With DFT-PBEsol, we obtain for Mg2CdZnO4 [P-4m2, #115] (8 GPa) a lowest optical phonon at the zone centre (negative if imaginary) of 67.04 cm⁻¹, a mean lattice thermal conductivity at 300 K of 16.08 W/(m K), a lattice thermal conductivity across the c axis at 300 K of 20.92 W/(m K), a lattice thermal conductivity along the c axis at 300 K of 6.398 W/(m K) and a mean lattice thermal conductivity at 300 K with a single isotope of each element of 16.85 W/(m K).